DFT results

Within r²SCAN+U, BaCoP2O7 in No. 2 is found to have a percent change of axes for 1 percent of volume (a) of 0.11, a percent change of axes for 1 percent of volume (b) of 0.69 and a percent change of axes for 1 percent of volume (c) of 0.24.
tetragonal SrTiO3 in I4/mcm was studied in r²SCAN, where its percent change of axes for 1 percent of volume (a) equals 0.35 and its percent change of axes for 1 percent of volume (c) equals 0.30.
MgZnO2 in Pmc21 was studied in r²SCAN, where its percent change of axes for 1 percent of volume (a) equals 0.29, its percent change of axes for 1 percent of volume (b) equals 0.32 and its percent change of axes for 1 percent of volume (c) equals 0.39.
YAgHfS4 in No. 74 was studied in r²SCAN, where its percent change of axes for 1 percent of volume (a) equals 0.34, its percent change of axes for 1 percent of volume (b) equals 0.32 and its percent change of axes for 1 percent of volume (c) equals 0.34.
Within r²SCAN+rVV10, Ag2HgSiSe4 in I-42m is found to have a percent change of axes for 1 percent of volume (a) of 0.35 and a percent change of axes for 1 percent of volume (c) of 0.29.
wurtzite-derived zinc titanium nitride was studied in r²SCAN, where its percent change of axes for 1 percent of volume (a) equals 0.29, its percent change of axes for 1 percent of volume (b) equals 0.30 and its percent change of axes for 1 percent of volume (c) equals 0.40.
Within r²SCAN, TaVC2 in R-3m is found to have a percent change of axes for 1 percent of volume (a) of 0.34 and a percent change of axes for 1 percent of volume (c) of 0.32.
Within r²SCAN, La2Bi2Ti3O12 in No. 42 is found to have a percent change of axes for 1 percent of volume (a) of 0.22, a percent change of axes for 1 percent of volume (b) of 0.50 and a percent change of axes for 1 percent of volume (c) of 0.27.
Within r²SCAN, TlNi2S2 in No. 139 is found to have a percent change of axes for 1 percent of volume (a) of 0.30 and a percent change of axes for 1 percent of volume (c) of 0.40.
LaPdAu11 in C2/m was studied in r²SCAN, where its percent change of axes for 1 percent of volume (a) equals 0.44, its percent change of axes for 1 percent of volume (b) equals 0.39 and its percent change of axes for 1 percent of volume (c) equals 0.18.
Within r²SCAN, Bi3IrO7 in No. 63 is found to have a percent change of axes for 1 percent of volume (a) of 0.36, a percent change of axes for 1 percent of volume (b) of 0.36 and a percent change of axes for 1 percent of volume (c) of 0.28.
Within r²SCAN, Sc2Si3 in No. 43 is found to have a percent change of axes for 1 percent of volume (a) of 0.30, a percent change of axes for 1 percent of volume (b) of 0.35 and a percent change of axes for 1 percent of volume (c) of 0.35.
θ-Ni2Si in P63/mmc was studied in r²SCAN, where its percent change of axes for 1 percent of volume (a) equals 0.28 and its percent change of axes for 1 percent of volume (c) equals 0.43.
Hf3BN2 in No. 71 was studied in r²SCAN, where its percent change of axes for 1 percent of volume (a) equals 0.33, its percent change of axes for 1 percent of volume (b) equals 0.34 and its percent change of axes for 1 percent of volume (c) equals 0.34.
Within r²SCAN, magnesium ditantalate (MgTa2O6) in No. 60 is found to have a percent change of axes for 1 percent of volume (a) of 0.32, a percent change of axes for 1 percent of volume (b) of 0.41 and a percent change of axes for 1 percent of volume (c) of 0.27.
Within r²SCAN, cesium lead fluorocarbonate (CsPb(CO3)F) in No. 187 is found to have a percent change of axes for 1 percent of volume (a) of 0.33 and a percent change of axes for 1 percent of volume (c) of 0.34.